1. L12 VRh3(100) grown on CsCl-type SmRh(100): r²SCAN+rVV10 ideal work of separation 4.51 J m-2, shortest interatomic distance across the interface 2.36 angstrom, interfacial contact potential 0.79 eV
2. Pnnm RuSb2(101) on Ia-3 Sc2O3(100): r²SCAN+rVV10 ideal work of separation 1.17 J m-2, shortest interatomic distance across the interface 2.10 angstrom, dipole-induced potential shift at the interface 1.82 eV
3. η′-Cu6Sn5(001) grown on tetragonal CoPt(100): r²SCAN+rVV10 ideal work of separation 3.50 J m-2, shortest interatomic distance across the interface 2.51 angstrom, interfacial contact potential -0.23 eV
4. tetragonal copper dialuminide (101) grown on trigonal SrZn2P2(10-11): r²SCAN+rVV10 (remark: this method failed a lab check: work of separation) ideal work of separation 0.99 J m-2
5. Cmcm ZrGe2(021) on Pnma Ni2Si(101): r²SCAN+rVV10 ideal work of separation 2.85 J m-2, shortest interatomic distance across the interface 2.31 angstrom, interfacial contact potential -0.25 eV
6. magnesium silicon nitride (100)/palladium(001) interface: r²SCAN+rVV10 (remark: this method failed its lab check) ideal work of separation 2.35 J m-2, min(W_sep, 2γ_metal) 2.35 J m-2, θc 83 degrees
7. cubic HfRu(100) grown on rhombohedral Ba3Nb2O8(01-12): r²SCAN+rVV10 (remark: this method failed a lab check: work of separation) ideal work of separation 1.43 J m-2
8. P63/mmc Cr2AlC(0001) on C2/c Cu6Sn5(110): r²SCAN+rVV10 ideal work of separation 3.33 J m-2, shortest interatomic distance across the interface 2.41 angstrom, interfacial contact potential 0.32 eV
9. tantalum(V) nitride (011)/cadmium(0001) interface: r²SCAN+rVV10 (remark: this method failed its lab check) ideal work of separation 0.73 J m-2, min(W_sep, 2γ_metal) 0.73 J m-2, θc 54 degrees
10. TaN-terminated ditantalum nitride (−12−11)/Cu3Au(111) interface: r²SCAN+rVV10 ideal work of separation 3.14 J m-2, min(W_sep, 2γ_metal) 3.14 J m-2, θc 22 degrees, interface spacing 2.14 angstrom
11. perovskite yttrium scandate (100) grown on orthorhombic germanium selenide (001): r²SCAN+rVV10 ideal work of separation 0.85 J m-2, shortest interatomic distance across the interface 1.88 angstrom, dipole-induced potential shift at the interface -0.22 eV
12. hexagonal ZrNi3(0001) grown on rhombohedral lanthanum aluminate (0001): r²SCAN+rVV10 (remark: this method failed a lab check: work of separation) ideal work of separation 1.60 J m-2
13. WC-type zirconium monotelluride (10-10) grown on orthorhombic lead zirconate (001): r²SCAN+rVV10 (remark: this method failed a lab check: work of separation) ideal work of separation 0.37 J m-2
14. tetragonal pentamolybdenum trisilicide (110) grown on tetragonal dimolybdenum boride (211): r²SCAN+rVV10 ideal work of separation 4.78 J m-2, shortest interatomic distance across the interface 2.16 angstrom, interfacial contact potential -0.19 eV
15. Pm-3m K3OI(110) on C2/c Ta2O5(100): r²SCAN+rVV10 ideal work of separation 1.22 J m-2, shortest interatomic distance across the interface 1.80 angstrom, dipole-induced potential shift at the interface -3.74 eV
16. tetragonal BaZrN2(001) grown on rock-salt lithium fluoride (100): r²SCAN+rVV10 ideal work of separation 0.50 J m-2, shortest interatomic distance across the interface 2.18 angstrom, dipole-induced potential shift at the interface -1.29 eV
17. Pm-3m ScAl3(111) on R-3m Bi2Te2Se(0001): r²SCAN+rVV10 (remark: this method failed a lab check: work of separation) ideal work of separation 0.57 J m-2
18. C15 NdMg2(111) grown on fcc aluminum(111): r²SCAN+rVV10 ideal work of separation 2.05 J m-2, shortest interatomic distance across the interface 2.80 angstrom, interfacial contact potential -0.83 eV
19. orthorhombic titanium monosilicide (110) grown on hexagonal pentatitanium trisilicide (10-10): r²SCAN+rVV10 ideal work of separation 4.27 J m-2, shortest interatomic distance across the interface 2.44 angstrom, interfacial contact potential 0.70 eV
20. monoclinic Pt6Si5(001) grown on tetragonal SrAu2O4(100): r²SCAN+rVV10 (remark: this method failed a lab check: work of separation) ideal work of separation 4.71 J m-2
21. B-terminated molybdenum diboride (0001)/bismuth(0001) interface: r²SCAN+rVV10 ideal work of separation 0.96 J m-2, min(W_sep, 2γ_metal) 0.62 J m-2, θc 0 degrees, interface spacing 2.55 angstrom
22. hexagonal boron nitride (0001) grown on orthorhombic yttrium fluoride (010): r²SCAN+rVV10 ideal work of separation 0.27 J m-2, shortest interatomic distance across the interface 2.87 angstrom, dipole-induced potential shift at the interface -0.14 eV
23. hexagonal cadmium(0001) grown on cubic gadolinium oxide (110): r²SCAN+rVV10 (remark: this method failed a lab check: work of separation) ideal work of separation 0.78 J m-2
24. cubic gallium nitride (100) grown on cubic calcium sulfide (100): r²SCAN+rVV10 ideal work of separation 1.10 J m-2, shortest interatomic distance across the interface 2.26 angstrom, dipole-induced potential shift at the interface 0.47 eV